DFT results

amorphous InGaZnO<sub>4</sub>, O atom (bonded to 1 In and 3 Zn; 3.77 Å from the defect) at an O vacancy (charge 0; the missing O was bonded to 1 In and 3 Zn; nearest metals Zn at 1.6 Å, Zn at 1.8 Å, In at 1.9 Å, Zn at 2.5 Å and Ga at 3.3 Å) by r2SCAN meta-GGA (remark: such values missed their lab check; a learned potential made the glass) -> ¹⁷O quadrupolar coupling constant C_Q -2.37 MHz, quadrupolar asymmetry parameter η<sub>Q</sub> 0.75